Relaxed structures from a DFT study of these cases, among others:
- the reaction 1/2 H2(g) → H(surface) on initially bare bixbyite In2O3(111), after adsorbing 2.3 H per nm²
- the reaction H(g) → H(surface) on initially bare bixbyite In2O3(111), after adsorbing 2.3 H per nm²
- the removal of one surface atom as H2O(g) on initially bare bixbyite In2O3(111), after adsorbing 2.3 H per nm²
- the reaction 1/2 H2(g) → H(surface) on initially bare bixbyite In2O3(111), after adsorbing 4.5 H per nm²
- the reaction H(g) → H(surface) on initially bare bixbyite In2O3(111), after adsorbing 4.5 H per nm²
- the removal of one surface atom as H2O(g) on initially bare bixbyite In2O3(111), after adsorbing 4.5 H per nm²
- the reaction 1/2 H2(g) → H(surface) on initially bare bixbyite In2O3(111), after adsorbing 6.8 H per nm²
- the reaction H(g) → H(surface) on initially bare bixbyite In2O3(111), after adsorbing 6.8 H per nm²

They can include metastable forms and reference structures, such as a clean host or a free molecule. Learned potentials proposed many of the starting structures, and made any amorphous part.

The surface at one coverage (H24In48O72), relaxed in r2SCAN+rVV10 with the first 40 atoms held:
144
Lattice="14.3236 0 0 -7.1618 12.4046 0 0 0 27" pbc="T T F"
O -0.072 6.263 2
O 1.769 9.211 2
O -1.705 9.331 2
O 3.417 6.011 2.369
O -3.668 6.436 2.37
O 0.243 12.359 2.369
O 10.505 0.03 2.508
O 8.788 2.981 2.468
O 1.933 3.287 2.508
O 5.347 3.3 2.468
O 7.343 6.12 2.468
O 9.039 9.083 2.508
In -0.003 8.268 2.784
In 6.966 1.944 2.857
In 9.152 5.06 2.857
In 5.36 5.396 2.857
In -1.804 5.543 2.966
In 3.259 8.071 2.965
In -1.463 11.191 2.966
In 10.611 2.016 3.104
In 3.6 2.203 3.105
In 1.517 5.307 3.093
In 7.267 8.181 3.105
In -3.327 8.433 3.094
In 1.802 11.065 3.093
In 0.326 2.225 3.333
In -5.4 11.005 3.333
In 5.066 11.575 3.333
O 1.904 0.682 3.372
O 12.775 1.308 3.37
O 6.798 10.41 3.373
O 5.116 0.781 3.595
O 11.085 4.04 3.595
O 5.277 7.579 3.595
O -0.346 4.232 3.854
O 3.665 9.989 3.854
O -3.326 10.585 3.854
O 1.596 7.308 4.069
O -1.633 7.364 4.07
O 0.03 10.133 4.069
O 7.245 2.193 4.961
O 5.427 5.021 4.983
O 8.804 5.147 5
O 10.527 1.831 5.24
O 3.452 2.416 5.233
O 7.497 8.176 5.248
O 1.941 4.921 5.421
O 1.982 11.615 5.402
O 0.307 2.014 5.518
O -3.866 8.294 5.458
O -5.608 11.175 5.504
O 5.287 11.64 5.489
In 5.311 1.346 5.683
In 12.582 1.324 5.75
In 10.511 4.003 5.74
In 5.593 7.062 5.731
In 2.042 0.87 5.822
In 6.883 10.2 5.821
In 7.162 4.107 6.006
In 0.014 4.197 5.971
In -3.64 10.337 5.976
In 3.582 10.307 5.993
In 8.735 1.157 6.095
In 1.824 6.99 6.098
In -2.031 7.337 6.115
In 0.38 10.372 6.117
In 3.801 4.265 6.221
In 8.953 6.979 6.21
O -1.94 3.394 6.532
O 5.198 8.979 6.495
O -3.257 12.374 6.486
O 6.769 0.023 6.57
O -1.548 9.491 6.579
O -0.205 6.375 6.703
O 1.901 9.009 6.727
O 10.863 5.855 6.813
O 3.804 6.427 6.889
O 5.575 3.036 7.018
O 7.06 6.004 7.023
O 8.878 3.19 7.09
H -1.541 9.412 7.544
H -0.619 12.327 7.505
O 12.7 0.884 7.864
O 1.752 1.088 7.997
O 7.144 10.483 7.967
O 9.182 0.629 8.148
O 0.2 4.031 8.128
O -4.105 10.32 8.108
O 3.761 10.647 8.148
O 3.324 4.016 8.314
O 9.035 7.484 8.327
O 0.474 10.748 8.424
H 1.411 12.311 8.418
In -1.642 2.93 8.604
O -1.994 7.552 8.566
In 5.429 9.281 8.635
H -3.499 9.827 8.701
In 3.627 0.064 8.766
In -0.199 6.098 8.88
In 10.627 6.226 8.916
In -7.091 12.391 8.872
In 3.891 6.061 9.04
In 8.979 2.688 9.13
In 1.701 2.942 9.081
In 7.229 6.387 9.106
H -0.233 10.826 9.077
In 11.097 0.114 9.186
In 5.214 3.007 9.2
H -2.134 8.243 9.245
In 2.156 9.644 9.186
O -2.055 4.899 9.484
O 10.968 2.218 9.648
O 9.01 4.894 9.579
In 8.62 9.367 9.567
O -0.131 1.969 9.916
O -5.452 11.659 10.118
H 7.8 2.274 10.311
O 5.667 11.959 10.346
H -2.167 4.713 10.447
O -3.451 9.181 10.351
In 1.794 7.227 10.482
O 2.539 11.472 10.454
H 9.04 4.88 10.564
H 5.632 11.117 10.815
H -0.225 1.98 10.888
H -3.488 7.884 10.95
O -3.479 6.838 11.038
H -3.252 9.892 10.968
H 11.441 2.901 11.147
O 2.074 3.236 11.098
H -5.544 11.889 11.05
In 6.215 8.133 11.231
H 2.796 3.84 11.293
H 2.785 11.316 11.37
H 10.184 6.523 11.674
O 11.713 3.585 11.818
H 0.836 3.093 12.088
H -1.756 3.31 12.205
H 1.705 7.118 12.197
H 10.264 4.33 12.343
O 9.429 4.855 12.293
O -0.032 2.816 12.528
H 8.799 4.461 12.9
H 0.211 2.356 13.334

The surface at one coverage (H36In48O72), relaxed in r2SCAN+rVV10 with the first 40 atoms held:
156
Lattice="14.3236 0 0 -7.1618 12.4046 0 0 0 27" pbc="T T F"
O -0.072 6.263 2
O 1.769 9.211 2
O -1.705 9.331 2
O 3.417 6.011 2.369
O -3.668 6.436 2.37
O 0.243 12.359 2.369
O 10.505 0.03 2.508
O 8.788 2.981 2.468
O 1.933 3.287 2.508
O 5.347 3.3 2.468
O 7.343 6.12 2.468
O 9.039 9.083 2.508
In -0.003 8.268 2.784
In 6.966 1.944 2.857
In 9.152 5.06 2.857
In 5.36 5.396 2.857
In -1.804 5.543 2.966
In 3.259 8.071 2.965
In -1.463 11.191 2.966
In 10.611 2.016 3.104
In 3.6 2.203 3.105
In 1.517 5.307 3.093
In 7.267 8.181 3.105
In -3.327 8.433 3.094
In 1.802 11.065 3.093
In 0.326 2.225 3.333
In -5.4 11.005 3.333
In 5.066 11.575 3.333
O 1.904 0.682 3.372
O 12.775 1.308 3.37
O 6.798 10.41 3.373
O 5.116 0.781 3.595
O 11.085 4.04 3.595
O 5.277 7.579 3.595
O -0.346 4.232 3.854
O 3.665 9.989 3.854
O -3.326 10.585 3.854
O 1.596 7.308 4.069
O -1.633 7.364 4.07
O 0.03 10.133 4.069
O 5.497 4.973 4.934
O 7.208 2.198 4.99
O 8.824 5.183 4.971
O 10.498 1.867 5.254
O 3.542 2.369 5.263
O 7.459 8.2 5.264
O 1.957 4.843 5.351
O -3.901 8.284 5.405
O 1.929 11.656 5.407
O 0.279 1.998 5.515
O -5.588 11.159 5.509
O 5.299 11.648 5.521
In 5.367 1.235 5.732
In 12.541 1.355 5.74
In 5.633 7.029 5.684
In 2.029 0.861 5.784
In 10.522 4.068 5.771
In 0.022 4.148 5.943
In 6.895 10.207 5.88
In 3.552 10.42 5.948
In 7.217 4.135 5.954
In -3.607 10.309 5.989
In 3.826 4.274 6.099
In 1.792 6.879 6.112
In -2.028 7.411 6.133
In 0.198 10.519 6.116
In 8.72 1.185 6.185
In 8.949 6.993 6.208
O -0.267 6.223 6.474
O 5.105 8.979 6.462
O 1.851 9.056 6.47
O -1.945 3.42 6.567
O -1.639 9.589 6.613
O -3.302 12.389 6.565
O 3.875 6.375 6.722
O 6.817 0.116 6.819
O 10.781 5.922 6.893
O 7.058 6.006 7
O 5.587 3.106 7.054
O 8.872 3.277 7.083
H 5.175 8.696 7.423
H 1.922 8.989 7.437
O 12.581 0.956 7.895
O 1.619 1.051 7.946
H 5.682 3.396 7.988
O 7.211 10.491 7.971
O 3.622 10.657 8.124
O 9.154 0.788 8.242
O 0.282 4.013 8.155
O 3.169 4.105 8.212
O -3.915 10.153 8.203
O 1.719 7.013 8.325
O 8.871 7.589 8.265
O -1.776 7.492 8.355
H 4.394 10.149 8.408
O 0.252 10.379 8.457
In -1.585 3.001 8.616
H 3.976 3.761 8.636
In -0.168 6.112 8.641
In -3.797 12.335 8.691
O 5.358 7.784 8.768
In -1.87 9.547 8.802
In 7.09 12.377 8.844
In 3.712 6.27 8.872
In 7.118 0.035 8.958
In -3.633 6.516 8.999
In 10.935 0.132 9.081
In 7.15 6.391 9.067
H 0.885 9.934 9.069
In 1.72 2.849 9.191
In 8.883 2.886 9.157
O 5.59 4.777 9.178
In 8.641 9.491 9.163
H -2.103 11.918 9.152
H 1.76 8.095 9.444
O -2.011 4.925 9.479
O 9.134 5.016 9.487
H 5.268 8.335 9.566
O 3.503 1.826 9.79
O 10.984 2.318 9.761
O -0.141 1.949 9.991
O -5.475 11.737 10.029
H 5.532 4.582 10.122
O 1.822 8.884 10.096
O 5.488 11.91 10.289
H -1.946 4.888 10.446
H 9.044 5.132 10.444
H 0.239 6.286 10.538
H -1.737 9.666 10.524
H 3.952 1.907 10.64
H 3.466 6.246 10.599
H -3.613 7.159 10.635
H 5.323 10.996 10.582
H 11.216 2.311 10.713
H 3.453 9.207 10.657
H 2.723 12.06 10.691
H 1.756 3.936 10.83
H 7.206 6.608 10.794
H 8.19 9.111 10.785
H -0.408 1.955 10.927
H 1.264 8.664 10.852
O 4.384 9.378 10.939
In 7.104 1.892 10.994
H -5.445 11.689 10.989
H 12.425 0.64 11.568
H 4.547 8.771 11.668
H 5.659 2.364 11.824
In 0.742 5.088 11.873
O 12.337 1.513 12.026
H -0.749 4.231 12.142
H 8.18 1.1 12.335
In 2.035 11.9 12.376
H 1.007 10.524 12.467
H 11.974 1.315 12.897
H 1.722 5.897 13.02
H 3.272 12.319 13.515
